1. the aqueous cleavage of the Si-O bond of Si(OH)3-OH by water (helped by H2PO4⁻), 3 further explicit waters, etchant at 1 mol/L, associative path: ωB97M-V/SMD//B3LYP-D4 (remark: this method missed its lab check) product complex (PC) electronic energy relative to infinitely separated reactants -51.1 kJ mol⁻¹
2. aqueous reaction SiF2NH(SiH2NH)3 (ring cluster model of silicon nitride) + H3O⁺ with acid hydrolysis of the Si–N bond at SiF2-NH, 3 added explicit waters, c(etchant) = 1 mol/L, along the associative path: ωB97M-V/SMD//B3LYP-D4 (remark: this method missed its lab check) product complex (PC) electronic energy relative to infinitely separated reactants -128.8 kJ mol⁻¹
3. the aqueous cleavage of the Si-F bond of SiH(SiH3)2-F (a cluster model of silicon after a halogen's etch) by water (helped by HF), 3 further explicit waters, etchant at 1 mol/L, direct path with no adduct: ωB97M-V/SMD//B3LYP-D4 (remark: this method missed its lab check) product complex (PC) electronic energy relative to infinitely separated reactants -12.1 kJ mol⁻¹
4. Ge–Si bond cleavage in Ge(OH)3-SiH3 (SiGe cluster model) by OH⁻ and N(CH3)4⁺ in aqueous solution, 1 M pre-complexed etchant, +3 explicit H2O, associative route: ωB97M-V/SMD//B3LYP-D4 (remark: this method missed its lab check) product complex (PC) electronic energy relative to infinitely separated reactants -84.3 kJ mol⁻¹
5. reaction in water of the H2PO4⁻ anion with the silicon nitride model compound Si(OH)2F-NHSiH3 to break the Si–N bond, 3 added explicit waters, c(etchant) = 1 mol/L, along the associative path: ωB97M-V/SMD//B3LYP-D4 (remark: this method missed its lab check) product complex (PC) electronic energy relative to infinitely separated reactants -90.6 kJ mol⁻¹
6. the aqueous cleavage of the Si-Ge bond of SiH(GeH3)(OH)-GeH3 (a cluster model of SiGe) by HF2⁻ with NH4⁺, 3 further explicit waters, etchant at 1 mol/L, its parts already together, associative path: ωB97M-V/SMD//B3LYP-D4 (remark: this method missed its lab check) product complex (PC) electronic energy relative to infinitely separated reactants -146.5 kJ mol⁻¹
7. the aqueous cleavage of the Zr-O bond of ZrF3-OSi(OH)3 (a cluster model of a silicate of Zr) by HF, 3 further explicit waters, etchant at 1 mol/L, a path on which the metal first binds the new group: ωB97M-V/SMD//B3LYP-D4 (remark: this method missed its lab check; includes the metal's uptake of water; the metal may hold too few waters; forms with a further bridge, which can be much lower, were left out) product complex (PC) electronic energy relative to infinitely separated reactants -148.0 kJ mol⁻¹
8. breaking of the Si-O bond in a cluster model of SiO2, Si(OSiH3)3-OSiH3, on reaction with H2F3⁻ in the aqueous phase, 3 added explicit waters, c(etchant) = 1 mol/L, along the associative path: ωB97M-V/SMD//B3LYP-D4 (remark: this method missed its lab check) product complex (PC) electronic energy relative to infinitely separated reactants -44.9 kJ mol⁻¹